Simulation summary

## the reaction NiCl2* + Si* → NiCl* + SiCl* on Ni-terminated δ-Ni2Si(100) (axes b < a < c) precovered with 13.4 Si per nm², 1.05 nm² cell
harmonic transition-state theory on optB88-vdW//rev-vdW-DF2 results
remark: the same calculation in rev-vdW-DF2 missed its lab check on clean surfaces' barriers; the surface itself rearranges; it may split as it lands; the barrier may be too low, as DFT didn't follow the whole path; may be too fast, as any rise to the separated fragments isn't counted
common logarithm of the rate constant of the forward reaction in s⁻¹ per site, at 200 °C and unit coverages: 10.0
common logarithm of the rate constant of the forward reaction in s⁻¹ per site, at 300 °C and unit coverages: 10.4
common logarithm of the rate constant of the forward reaction in s⁻¹ per site, at 400 °C and unit coverages: 10.7

## the reaction Co(acac)2* → Co(acac)* + acac* on Si-terminated CoSi2(111) precovered with 16.1 Si per nm², 1.49 nm² cell, acac: acetylacetonate
harmonic transition-state theory on r2SCAN+rVV10//rev-vdW-DF2 results
remark: the same calculation in rev-vdW-DF2 missed its lab check on clean surfaces' barriers; the barrier may be too high, as the path starts above the reactants' lowest state; may include the slab's own magnetism; the program warned about an electronic state; may be too fast, as any rise to the separated fragments isn't counted; may be bound too weakly, as this method favours another spin
log10(k1/s⁻¹), forward step, T = 200 °C: 5.9
log10(k1/s⁻¹), forward step, T = 300 °C: 7.2
log10(k1/s⁻¹), forward step, T = 400 °C: 8.2
log10 of the reaction probability per gas-surface collision at 300 °C: 0.0